Calculated properties

- NbMo2S3Se3 (space group P3m1), under uniaxial strain of +1% in the [1-100] direction: r2SCAN+D3(BJ) atomic volume 19.6 Å³ per atom